DFT results

compound	space group	system	functional	remark	energetic preference for the best step site over the best terrace site (positive for accumulation at steps) [eV]	change in step energy per unit length on moving Sn from the terrace to the step [meV/Å]	log₁₀ of the step/terrace Boltzmann population ratio per site at 25 °C (lowest-energy site of each, dilute limit)	log₁₀ of the step/terrace Boltzmann population ratio per site at 200 °C (lowest-energy site of each, dilute limit)	log₁₀ of the step/terrace Boltzmann population ratio per site at 400 °C (lowest-energy site of each, dilute limit)
Rh	Fm-3m	solute Sn on the (111) surface, unreconstructed, with the B step (close-packed, with a triangular microfacet), on the vicinal (332) surface with terraces 12.3 Å wide, one Sn per 8.0 Å of step	RPBE on rescaled PBEsol geometries	the same calculation in r2SCAN+rVV10 missed its lab check	0.34	-42	5.8	3.7	2.6